[MACE-MPA-0 (machine-learned potential)] Ti2TaNbMo4 [P2/m], 1 + 1 superlattice: bulk modulus B = 213 GPa
[PET-OMAD-S (machine-learned potential)] monoclinic Al2Ga2P2AsSb [Cm], periodic 2/2 multilayer: bulk modulus B = 67 GPa
[PET-OMat-S (machine-learned potential)] monoclinic SnPbGe2P2As2 [Cm], periodic 1/1 multilayer: bulk modulus B = 47 GPa
[PET-OMat-S (machine-learned potential)] Al3Ga3As2Sb4 [Pc], 2 + 2 superlattice: bulk modulus B = 50 GPa
[r2SCAN+rVV10] trigonal WMoSe2S2 [P3m1], periodic 4/4 multilayer: bulk modulus B = 55 GPa
[MACE-MPA-0 (machine-learned potential)] triclinic Co2Ir2NiCu3 [P1], periodic 2/2 multilayer: bulk modulus B = 196 GPa
[PET-OMat-S+D3(BJ) (machine-learned potential)] rhombohedral Mo2S2TeSe [R3m], periodic 2/2 multilayer: bulk modulus B = 58 GPa
[MACE-MPA-0 (machine-learned potential)] triclinic HfZrCoP [P-1], periodic 2/2 multilayer: bulk modulus B = 138 GPa
[SevenNet-l3i5+D3(BJ) (machine-learned potential)] hexagonal ScGaIn2O6 [P-6m2], periodic 1/1 multilayer: bulk modulus B = 158 GPa
[MS2] AlSb [F-43m]: bulk modulus B = 58 GPa; vs observed: bulk modulus = 59 GPa (polycrystal, 298 K)
[DFT-PBE] orthorhombic Al4P3As [Amm2]: bulk modulus B = 79 GPa
[DFT (LDA)] rhombohedral InSc2AlO6 [R3]: bulk modulus B = 204 GPa
[SevenNet-l3i5 (machine-learned potential)] orthorhombic NaAuO [Cmme]: bulk modulus B = 41 GPa
[GFN1-xTB (tight binding)] monoclinic Co2Ni2Si3Ge [Pm], periodic 1/1 multilayer: bulk modulus B = 125 GPa
[PET-OMat-S (machine-learned potential)] cubic ZrPtGe [F-43m]: bulk modulus B = 141 GPa
[PET-OMAD-S (machine-learned potential)] monoclinic PdSnTe2 [P21/m]: bulk modulus B = 37 GPa
[DFT-PBEsol] cubic GaAs: bulk modulus B = 69 GPa; vs observed: bulk modulus = 74.8 GPa (zincblende)
[DFT-PBEsol] LaTeF [P63mc]: bulk modulus B = 54 GPa
[DFT-PBE] Al2Ga2PAs2Sb [Amm2], 1 + 1 superlattice: bulk modulus B = 61 GPa
[SevenNet-l3i5+D3(BJ) (machine-learned potential)] trigonal HfZrSn2S6Se2 [P3m1], periodic 1/1 multilayer: bulk modulus B = 36 GPa
[PET-OMAD-S (machine-learned potential)] monoclinic GaAlSbAs [Pm], periodic 1/1 multilayer: bulk modulus B = 56 GPa
[PET-OMAD-S (machine-learned potential)] Ti2NbVSi3Pd [Pmm2], 1 + 1 superlattice (remark: doubtful: it relaxed to a cell whose proportions differ from the given one's by over 8%): bulk modulus B = 164 GPa
[PET-OMat-S (machine-learned potential)] tetragonal Cu3TeSe [P4mm], periodic 1/1 multilayer: bulk modulus B = 70 GPa
[PET-OMat-S (machine-learned potential)] Ta4CN2 [I-4m2]: bulk modulus B = 305 GPa